Simulation summary

crystal	symmetry	theory	remark	ΔE_f [eV per atom]	expt.
SrW2O6	C2/m	DFT-r2SCAN	-	-2.56	-
Ag2ZrCl6	R-3	DFT-PBEsol	-	-1.24	-
gallium orthotantalate	Pnc2	MACE-MPA-0+D3(BJ) (machine-learned potential)	-	-2.63	-
Nb2MnVPt4	Cmmm	DFT-HSE06	-	-0.74	-
ScInN2	P-4m2	WC	-	-0.84	-
MgZn4S3Se2	R3m	WC	doubtful: it includes the strain energy of another functional's geometry	-0.83	-
CaMg2Ag3	P4/mmm	DFT-HSE06	-	-0.21	-
Nb3Ta4Mo	P4/mmm	optB88-vdW	-	-0.04	-
HgSnF6	R-3	SCAN+rVV10	-	-2.26	-
Zr2Ti3Ir	R-3m	DFT-PBEsol	-	-0.46	-
WIr2Ni	I4/mmm	DFT-PBEsol	-	-0.25	-
SnSiO4	I-4	DFT-PBEsol	-	-2.06	-
cobalt monoarsenide	Pnma	r2SCAN+rVV10	-	-0.22	formation enthalpy = -40.6 kJ/mol (298.15 K)
AgBiSnS4	Imma	DFT-PBEsol	-	-0.34	-
Ba3Sc2ZrO9	P-3m1	DFT-PBEsol	-	-3.05	-
Ga2Al2AsBi3	P3m1	rev-vdW-DF2	doubtful: it includes the strain energy of another functional's geometry	0.03	-
Nb3MoCN2	Immm	vdW-DF2	-	-0.69	-
Mo4Pt3Ir	Cmm2	DFT-PBEsol	-	-0.37	-
TiMoAl2	Imm2	DFT-HSE06	-	-0.30	-
MgTi2Ta	Cmmm	PET-MAD-S 1.6 (machine-learned potential)	doubtful: it relaxed to a cell whose proportions differ from the given one's by over 8%	0.09	-
InGaO3	Pcca	r2SCAN+D3(BJ)-ATM	-	-1.89	-
SrPb5Te6	C2/m	DFT-HSE06	-	-0.71	-
silyl rubidium	P2_1/m	DFT-PBEsol	-	-0.16	-
Zn3LaAl8	P3m1	r2SCAN+SOC	-	0.04	-